Computed values

Ta₂N (tantalum nitride) [P3̄1m, trigonal], interstitial Ar (Arᵢ) diffusion, maximum over directions in the (001) plane, p(Ar) = 1 bar, assuming infinite dilution and no compound formation by PBEsol + harmonic transition-state theory on rescaled r2SCAN geometries and vibrations (remark: not checked against measurements; the lowest interstitial has a host atom off its site, which may take a high barrier to reach; in the undisturbed crystal it would dissolve less, bind to vacancies more strongly and perhaps move faster; the small cell strains the saddle, raising its energy) => log10 of the permeability in atoms/(m s) (100 °C) -150.6, log10 of the permeability in atoms/(m s) (400 °C) -77.0, log10 of the permeability in atoms/(m s) (800 °C) -42.8
intermetallic ScAl [Pm3̄m, cubic], interstitial B (Bᵢ) diffusion, in 1 bar B₂H₆ + 1 bar H₂, dilute limit assumed, compound phases excluded by r2SCAN+rVV10 + harmonic transition-state theory on rescaled r2SCAN geometries and vibrations (remark: not checked against measurements; the whole cell distorts at a saddle, so it may depend much on the cell's size) => log10 of the permeability in atoms/(m s) (100 °C) 6.8
intermetallic RuAl [Pm3̄m, cubic], interstitial I (Iᵢ) diffusion, I on the Al sublattice in equilibrium, displaced Al ejected, ambient 1 bar HI plus 1 bar H₂, dilute-limit, compound formation neglected by RPBE + harmonic transition-state theory on rescaled r2SCAN geometries and vibrations (remark: not checked against measurements; the lowest interstitial has a host atom off its site, which may take a high barrier to reach; the small cell strains the interstitial, raising its energy; the small cell strains the saddle, raising its energy; reaching this path from the most stable site may cost more) => log10 of the permeability in atoms/(m s) (100 °C) -115.5, log10 of the permeability in atoms/(m s) (400 °C) -56.4, log10 of the permeability in atoms/(m s) (800 °C) -28.9
intermetallic PtAl₂ [Fm3̄m, cubic], interstitial Ar (Arᵢ) diffusion, Ar_Pt at rest (Pt ejected), p(Ar) = 1 bar, infinite dilution, compound formation suppressed by PBEsol + harmonic transition-state theory on rescaled r2SCAN geometries and vibrations (remark: not checked against measurements; the lowest interstitial has a host atom off its site, which may take a high barrier to reach; in the undisturbed crystal it would dissolve less, bind to vacancies much more strongly and perhaps move faster; the saddle has a very soft mode, so its vibrations are rough; one saddle of the network is mostly a move of host atoms, with an assumed prefactor; reaching this path from the most stable site may cost more) => log10 of the permeability in atoms/(m s) (100 °C) -67.0, log10 of the permeability in atoms/(m s) (400 °C) -29.9, log10 of the permeability in atoms/(m s) (800 °C) -12.6